rhenium trioxide(10-10) surface (P6/mmm), 15.4 Å thick film; r²SCAN; mean distance to the nearest neighbour 1.955 Å; distance between the film's outermost nuclei 14.48 Å; shortest distance between two atoms 1.861 Å
UPdIn(10-10) surface (P-62m), 12.4 Å thick film; GGA-PBEsol; surface energy 1.55 J/m2